First-principles data

3C-SiC (F-43m), interstitial Mg, charge +2, no free-carrier scattering, 1e20 defects/cm³, 300 K, relaxation-time approximation; r2SCAN + T-matrix and Boltzmann transport (remark: this method missed its lab check on dopants that give free carriers; the defect's scattering is probably a little low; may not be converged in the phonon mesh); phonon frequency f_50 at 50% of the accumulated κ$_{ph}$: 3.0 THz; MFP at the 50% point of the phonon thermal conductivity accumulation function: 1100 nm
gas-phase dissociation n-C3F7⁺ → CF3CF2CF + F⁺, parent molecule: heptafluoropropyl radical; ωB97M-V//ωB97X-D3(BJ) (remark: not checked against measurements); dissociation energy (T = 0 K): 13.11 eV
bare Ru(0001) surface, band of the symmetric Ru-N stretch of N bonded to two C and two Ru (mixed with the motion of the slab's own bonds; one mode per cell) at the reacting site before the step NMe2* + H* → HNMe2 (earlier: HNMe2 dissociates at a bond to H), 1.0 nm² per periodic cell; r2SCAN+rVV10; avg. bond length (stretching bonds): 2.129 angstrom; Cartesian harmonic force constant k coupling the two atoms along their bond: 5.6 eV/Å²; assigned motion's contribution to the vibrational band: 45 %
AlN(10-10) clean surface, reaction SiH4(g) → SiH3* + H* (dissociative adsorption; SiH3 goes to the N atom and H to the Al atom) at two bonded surface atoms (bare Al and bare N), in-plane supercell area 1.23 nm²; ωB97M-V//r2SCAN+rVV10 (remark: r2SCAN+rVV10 missed its lab check on barriers); activation energy from the adsorbed state: 0.05 eV; relative energy of the transition state (zero = separated reactants): -0.50 eV; E$_a$,rev: 2.12 eV
AlSb (F-43m), 300 K, relaxation-time approximation; r2SCAN + Boltzmann transport (3- and 4-phonon and isotope scattering); MFP at the 10% point of the phonon thermal conductivity accumulation function: 72 nm; MFP at the 50% point of the phonon thermal conductivity accumulation function: 350 nm; MFP at the 90% point of the phonon thermal conductivity accumulation function: 2600 nm
amorphous 5:1:6 indium-gallium-zinc oxide, Zn atom (bonded to 3 O; to 4 O without the defect; 3.18 Å from the defect) at an O vacancy holding two H (charge +2; as one H on metal and a hydroxyl; the missing O was bonded to 1 In, 1 Ga and 1 Zn; nearest metals Zn at 1.7 Å, Ga at 2.0 Å, In at 2.8 Å, Zn at 3.3 Å and Zn at 3.3 Å); LAK on r2SCAN geometries (remark: such values missed their lab check; a learned potential made the glass); ⁶⁷Zn NMR quadrupolar coupling parameter C_Q: 51.0 MHz
reaction SiCl* + H* → HCl* + Si* on Ir(111); RPBE//rev-vdW-DF2; energy barrier measured from the isolated adsorbed reactants: 1.95 eV
H abstraction from SiHN(C(CH$_3$)(NCH(CH$_3$)$_2$))(CH(CH$_3$)$_2$)* by the Ni-terminated δ-Ni$_2$Si(100) surface (axes b < a < c) to form SiN(C(CH$_3$)(NCH(CH$_3$)$_2$))(CH(CH$_3$)$_2$)* + H*; harmonic transition-state theory on r2SCAN+rVV10//rev-vdW-DF2 (remark: the same calculation in rev-vdW-DF2 missed its lab check on barriers; the surface itself rearranges); 200 °C forward rate constant, log10(k/s⁻¹): 10.8; 300 °C forward rate constant, log10(k/s⁻¹): 11.3; 400 °C forward rate constant, log10(k/s⁻¹): 11.7; log10 of the reverse reaction rate per site in s⁻¹ at unit coverages and 300 °C: 11.9
HCOOH/hydroxylated m-ZrO$_2$(-111), bridging OH density 4.5 nm⁻², coverage 0.75 per nm², reacted: split into CHO2 (on Zr) and H (on O), 1 O-H bond opened; ωB97M-V//r2SCAN+rVV10 (remark: not checked against measurements; other products may be lower); energy of reactive adsorption from the gas phase, negative for exothermic adsorption: -2.37 eV
zircon-type ZrSiO$_4$, $\mathrm{F_{O}}$ defect, ground-state structure at each charge state q; DD-r2SCAN (remark: not checked against measurements); lowest eigenvalue of the elastic dipole tensor in charge state +1, with the Fermi level at the VBM (positive for lattice expansion): -1.2 eV; median eigenvalue of P$_{ij}$ for q = +1 and E$_F$ = E$_v$ (positive = lattice expansion): 1.0 eV; largest eigenvalue of the defect force-dipole tensor at charge +1, with the Fermi level at the valence band edge (positive when the defect expands the lattice): 4.9 eV
cleavage of the SnCl(OH)$_2$–OH bond in gas-phase SnCl(OH)$_3$; ωB97M-V//ωB97X-D3(BJ) (remark: not checked against measurements); bond dissociation energy (BDE) at 0 K: 3.68 eV
gaseous PFBr2⁻, doublet, anion of: dibromofluorophosphine; ωB97X-D3(BJ); ω$_{harm}$ (mode 1 of 6, numbered by increasing wavenumber): 38 cm^-1; ω$_{harm}$ (mode 2 of 6, numbered by increasing wavenumber): 118 cm^-1; ω$_{harm}$ (mode 3 of 6, numbered by increasing wavenumber): 152 cm^-1; ω$_{harm}$ (mode 4 of 6, numbered by increasing wavenumber): 168 cm^-1; ω$_{harm}$ (mode 5 of 6, numbered by increasing wavenumber): 302 cm^-1; ω$_{harm}$ (mode 6 of 6, numbered by increasing wavenumber): 817 cm^-1